DFT results

Within DFT (PBE), RbKHgO2 (I4mm) (-2.4% uniaxial strain along [001]) is found to have a lowest optical-branch frequency at the BZ center (negative for an imaginary mode) of 57.74 cm^-1, a mean electronic dielectric constant ε∞ of 3.026, a n_avg (long-wavelength limit, mean over directions) of 1.740 and a birefringence (ne − no) of 0.242.
Within DFT (PBE), MgAgP (Pnma) is found to have a lowest optical-branch frequency at the BZ center (negative for an imaginary mode) of -28.96 cm^-1.
Within PET-MAD-S 1.6 (machine-learned potential), ScGaAl4N6 (Cm, monoclinic) is found to have a lowest optical-branch frequency at the BZ center (negative for an imaginary mode) of 153.6 cm^-1.
Within DFT (PBEsol), HfSi5C6 (P3m1, trigonal) is found to have a lowest optical-branch frequency at the BZ center (negative for an imaginary mode) of 15.59 cm^-1.